Computed values

RPBE predicts that sigma-5 (310)[001] symmetric tilt grain boundary in fcc Rh with Pt impurity (one segregated atom for every 0.91 nm² of boundary) (remark: only its sign in r2SCAN was checked against measurements) has a Rice-Wang change in work of separation per solute atom, solute at its most stable site on either fracture surface (negative if embrittling) of -0.21 eV.
DFT (PBEsol) predicts that Cu occupying Sc sites at the coincidence-lattice interface of Al3Sc(111) against N-terminated TaN(0001) (WC structure) (one impurity atom per 0.87 nm², near-coincidence match of 1:4 surface cells, in-plane rotation 0°, misfit accommodated by straining TaN -1.6% and -1.6%) (remark: the same calculation in r2SCAN missed its lab check; an idealized interface, with no sites tried inside the TaN; the conductor would break within itself first; the fracture surfaces are metastable) has a Rice-Wang change in work of separation per solute atom, solute on the Al3Sc fracture surface (negative if embrittling) of -0.20 eV.
r2SCAN meta-GGA gives Au at the coincidence interface of Mo(110) with Ru(0001) (one solute atom per 1.05 nm², matched at 15:16 surface cells, rotated by 24.7°, Ru strained by 3% and 0.9%) (remark: this method missed its lab check; an idealized interface, with no sites tried inside the Ru) a change in ideal work of separation per segregant atom, Rice-Wang thermodynamic model, segregant on the Mo fracture surface (negative if embrittling) of -1.01 eV and a change in work of separation per area for cleavage that leaves the solute on molybdenum of -0.15 J/m².
DFT (PBEsol) gives F at the Cu(111)/C-terminated 3C-SiC(-1-1-1) coincidence interface (one impurity atom per 0.72 nm², near-coincidence match of 13:9 surface cells, in-plane rotation 13.9°, misfit accommodated by straining SiC -1.4% and -1.4%) (remark: the same calculation in r2SCAN missed its lab check; an idealized interface, with no sites tried inside the SiC) a change in ideal work of separation per segregant atom, Rice-Wang thermodynamic model, segregant on the Cu fracture surface (negative if embrittling) of -1.97 eV.
RPBE gives N at the Σ17(410)[001] STGB in fcc Cu (one segregated atom for every 0.79 nm² of boundary) (remark: only its sign in r2SCAN was checked against measurements) a Rice-Wang change in work of separation per solute atom, solute at its most stable site on either fracture surface (negative if embrittling) of -0.49 eV.
DFT (PBEsol) gives Ru at an Al site of the [1-10] Σ3 (112) symmetric tilt grain boundary in ordered L1_2 Al3Sc (one segregated atom for every 1.64 nm² of boundary) (remark: not checked against measurements; the cut leaves faces that lie above the crystal's plain ones) a Rice-Wang change in work of separation per solute atom, solute at its most stable site on either fracture surface (negative if embrittling) of -0.09 eV.
RPBE predicts that manganese substituting for ruthenium at the Σ7 (321)[-111] symmetric tilt grain boundary in CsCl-type RuAl (one segregated atom for every 1.00 nm² of boundary) (remark: not checked against measurements) has a Rice-Wang change in work of separation per solute atom, solute at its most stable site on either fracture surface (negative if embrittling) of -0.46 eV.
rev-vdW-DF2 gives Cl at the coincidence interface of Ru(0001) with two sheets of graphene (one solute atom per 0.82 nm², matched at 13:16 surface cells, rotated by 13.9°, graphene strained by -1% and -1%) (remark: the same calculation in r2SCAN missed its lab check; an idealized interface, with no sites tried inside the graphene) a change in ideal work of separation per segregant atom, Rice-Wang thermodynamic model, segregant on the Ru fracture surface (negative if embrittling) of -3.12 eV.
r2SCAN meta-GGA predicts that C at the Σ5 (210)[001] symmetric tilt grain boundary in fcc Ag (one solute atom per 0.75 nm²) (remark: only its sign was checked against measurements) has a Rice-Wang change in work of separation per solute atom, solute at its most stable site on either fracture surface (negative if embrittling) of 0.00 eV and an areal change in separation energy caused by the solute, for the most favorable site on either fracture surface of 0.00 J/m².
DFT (PBEsol) gives Pd at the coincidence interface of Mo(110) with bcc Ta(110) (one solute atom per 0.63 nm², matched at 9:8 surface cells, rotated by 19.5°, Ta strained by 1.1% and 1.1%) (remark: the same calculation in r2SCAN missed its lab check; an idealized interface, with no sites tried inside the Ta; an atom of the conductor has entered the other material) a change in ideal work of separation per segregant atom, Rice-Wang thermodynamic model, segregant on the Mo fracture surface (negative if embrittling) of -1.24 eV.
RPBE predicts that Cr at the coincidence interface between Ru(0001) and β-Si3N4(0001) (one impurity atom per 1.58 nm², near-coincidence match of 25:3 surface cells, in-plane rotation 30°, misfit accommodated by straining Si3N4 2.6% and 2.6%) (remark: the same calculation in r2SCAN missed its lab check; an idealized interface, with no sites tried inside the Si3N4; the fracture surfaces are metastable; includes a transfer of charge that parted faces wouldn't have) has a Rice-Wang change in work of separation per solute atom, solute on the Si3N4 fracture surface (negative if embrittling) of 0.71 eV.
r2SCAN meta-GGA gives Rh at the (10-12)[1-210] symmetric tilt grain boundary in hcp Ru (one solute atom per 0.69 nm²) (remark: only its sign was checked against measurements) a Rice-Wang change in work of separation per solute atom, solute at its most stable site on either fracture surface (negative if embrittling) of -0.31 eV and an areal change in separation energy caused by the solute, for the most favorable site on either fracture surface of -0.07 J/m².
r2SCAN meta-GGA gives N at the coincidence interface of Rh(111) with β-Si3N4(0001) (one solute atom per 1.56 nm², matched at 25:3 surface cells, rotated by 30°, Si3N4 strained by 2% and 2%) (remark: this method missed its lab check; an idealized interface, with no sites tried inside the Si3N4; the host has moments that may be an artifact; the fracture surfaces are metastable; includes a transfer of charge that parted faces wouldn't have) a Rice-Wang change in work of separation per solute atom, solute on the Si3N4 fracture surface (negative if embrittling) of 0.87 eV and a ΔW_sep/A, solute on the Si3N4 fracture surface of 0.09 J/m².
RPBE predicts that Ag segregant at the O-terminated Mo(110)/SiO2(0001) coincidence interface (SiO2 as α-quartz) (one impurity atom per 1.19 nm², near-coincidence match of 17:6 surface cells, in-plane rotation 4.7°, misfit accommodated by straining SiO2 -0.9% and -4.3%) (remark: the same calculation in r2SCAN missed its lab check; an idealized interface, with no sites tried inside the SiO2; the partner has distorted; the conductor would break within itself first; the fracture surfaces are metastable; the bare oxygen-rich face may have a lower form) has a change in ideal work of separation per segregant atom, Rice-Wang thermodynamic model, segregant on the Mo fracture surface (negative if embrittling) of -1.54 eV.
DFT (PBEsol) predicts that molybdenum substituting for silicon at the Σ5 (310)[001] symmetric tilt grain boundary in fluorite CoSi2 (one segregated atom for every 0.89 nm² of boundary) (remark: not checked against measurements; the fracture surfaces are metastable) has a change in Griffith work of interfacial separation per solute atom (Rice-Wang, negative if embrittling), solute kept at the site where cleavage finds it of 0.65 eV.
RPBE predicts that W at the metal/ceramic-type coincidence boundary joining Ir(111) to the Si-terminated (111) face of 3C-SiC (one impurity atom per 0.77 nm², near-coincidence match of 4:3 surface cells, in-plane rotation 30°, misfit accommodated by straining SiC 1.9% and 1.9%) (remark: the same calculation in r2SCAN missed its lab check; an idealized interface, with no sites tried inside the SiC; the conductor would break within itself first; includes a transfer of charge that parted faces wouldn't have) has a Rice-Wang change in work of separation per solute atom, solute on the SiC fracture surface (negative if embrittling) of 3.50 eV.